First-principles data

Q: What does r2SCAN give for CuHgSbSe3 (Cc, #9)?
A: The electronic permittivity by r2SCAN is 14.56.

Task: estimate the r2SCAN result for NaSr2TcO6 (P21/c, #14).
Answer: electronic permittivity by r2SCAN 4.51

Q: What does r2SCAN give for AlVO4 (Cmcm, #63)?
A: The electronic permittivity by r2SCAN is 3.85.

Task: estimate the r2SCAN result for rock salt-derived Mg2NbN3 (C2/m, #12).
Answer: electronic permittivity by r2SCAN 8.35

Q: What does r2SCAN give for Ba2ZnMoO6 (R-3m)?
A: The electronic permittivity by r2SCAN is 4.89.

Q: What does r2SCAN give for MgAlBO4 (Pnma)?
A: The electronic permittivity by r2SCAN is 2.82.

Task: estimate the r2SCAN result for LiTlBr4 (I-4, #82).
Answer: electronic permittivity by r2SCAN 3.75

Q: What does r2SCAN give for TiMoCo2Ge2 (P-4m2, #115)?
A: The electronic permittivity by r2SCAN is 23.59.

Q: What does r2SCAN give for RhTaO4 (I41md, #109)?
A: The electronic permittivity by r2SCAN is 7.59.

Q: What does r2SCAN give for KClO3 (P-43m)?
A: The electronic permittivity by r2SCAN is 1.90.

Q: What does r2SCAN give for BaC2 (R-3m, #166)?
A: The electronic permittivity by r2SCAN is 4.32.

Q: What does r2SCAN give for Ge3N4 (Imma, #74)?
A: The electronic permittivity by r2SCAN is 6.44.

Q: What does r2SCAN give for Si6B7P7H36 (R3m, #160)?
A: The electronic permittivity by r2SCAN is 2.46.

Q: What does r2SCAN give for HgZn2Te3 (Cc, #9)?
A: The electronic permittivity by r2SCAN is 9.30.

Task: estimate the r2SCAN result for BeO (Fdd2, #43).
Answer: electronic permittivity by r2SCAN 2.96
In the lab, BeO (P63mc) shows an electronic permittivity of 2.9 (from n squared).

Task: estimate the r2SCAN result for Cs8AuTl3In5Ga3 (R3c, #161).
Answer: electronic permittivity by r2SCAN 9.39

Task: estimate the r2SCAN result for Zn2Ti3O8 (P3, #143).
Answer: electronic permittivity by r2SCAN 3.83

Q: What does r2SCAN give for LiLuO2 (I41/amd, #141)?
A: The electronic permittivity by r2SCAN is 3.65.

Task: estimate the r2SCAN result for CaPbO3 (R3c, #161).
Answer: electronic permittivity by r2SCAN 5.42

Task: estimate the r2SCAN result for K5TbCu8F32 (P422, #89).
Answer: electronic permittivity by r2SCAN 2.34

Task: estimate the r2SCAN result for CaB2O4 (Pbcn).
Answer: electronic permittivity by r2SCAN 2.73

Q: What does r2SCAN give for Ba2Sr3(BO3)3Cl (Pnma)?
A: The electronic permittivity by r2SCAN is 3.04.

Task: estimate the r2SCAN result for InVO4 (P3121, #152).
Answer: electronic permittivity by r2SCAN 3.34

Q: What does r2SCAN give for Bi2O3 (P32, #145)?
A: The electronic permittivity by r2SCAN is 4.63.

Task: estimate the r2SCAN result for BaCaGeTe4 (I-4, #82).
Answer: electronic permittivity by r2SCAN 7.56

Task: estimate the r2SCAN result for Ca3N2 (C2/m, #12).
Answer: electronic permittivity by r2SCAN 5.62

Task: estimate the r2SCAN result for NaNbO3 (Fd-3m, #227).
Answer: electronic permittivity by r2SCAN 4.55

Task: estimate the r2SCAN result for ZrTiS6 (Pm, #6).
Answer: electronic permittivity by r2SCAN 8.23

Q: What does r2SCAN give for NbO2F (R3m, #160)?
A: The electronic permittivity by r2SCAN is 3.11.

Q: What does r2SCAN give for LiVWO6 (Cm, #8)?
A: The electronic permittivity by r2SCAN is 4.15.

Task: estimate the r2SCAN result for MgCN2 (Pnma, #62).
Answer: electronic permittivity by r2SCAN 3.33

Task: estimate the r2SCAN result for SrScSiBO6 (P21/c, #14).
Answer: electronic permittivity by r2SCAN 3.36